First-principles data

compound & symmetry & system & method & remark & E$_{f}$ [eV/atom] \\
\hline
Sr$_{2}$BiTaO$_{6}$ & Pmm2, No. 25 & - & PBE & - & -2.44 \\
Zr3S2Se4 & C2/m & - & PBE & doubtful: it includes the strain energy of another functional's geometry & -1.40 \\
In2SeS & P-6m2 & - & LDA & - & -0.54 \\
Mn$_{2}$NiGaAl$_{4}$ & Pmmm, No. 47 & - & PET-OMat-S (machine-learned potential) & - & -0.26 \\
ZrTiSi2 & Pmc21 & - & LAK & doubtful: it includes the strain energy of another functional's geometry & -0.76 \\
SrPbSn$_{2}$O$_{6}$ & I$\bar{4}$2m, No. 121 & - & vdW-DF2 & doubtful: it includes the strain energy of another functional's geometry & -1.84 \\
In$_{2}$Ga$_{5}$P$_{7}$ & R3m, No. 160 & - & PBEsol & - & -0.32 \\
Ga$_{4}$Al$_{2}$N$_{5}$P & P3m1, No. 156 & - & r2SCAN & - & -0.69 \\
Pb$_{2}$Mg$_{2}$SeTe$_{3}$ & Pmmm, No. 47 & - & r2SCAN & - & -0.73 \\
Ba$_{4}$Bi$_{2}$PN & Amm2, No. 38 & - & r²SCAN+SOC & doubtful: it includes the strain energy of another functional's geometry & -0.81 \\
InGa$_{2}$Al$_{3}$P$_{6}$ & Pm, No. 6 & - & PBEsol & - & -0.45 \\
Sr$_{2}$HfGeO$_{6}$ & Fm$\bar{3}$m, No. 225 & - & MACE-MPA-0 (machine-learned potential) & - & -2.99 \\
Sr$_{2}$ZrTiO$_{6}$ & P4/mmm, No. 123 & - & PBE & doubtful: it includes the strain energy of another functional's geometry & -3.16 \\
Au$_{3}$Cu$_{3}$Sn$_{5}$Bi & P3m1, No. 156 & - & MACE-MPA-0 (machine-learned potential) & - & -0.08 \\
HgPbSeTe & R3m, No. 160 & - & LAK & doubtful: it includes the strain energy of another functional's geometry & -0.25 \\
Sc$_{2}$AlGaN$_{4}$ & P$\bar{1}$, No. 2 & P-1 order with 60% unlike pairs & PET-OMat-S (machine-learned potential) & - & -1.23 \\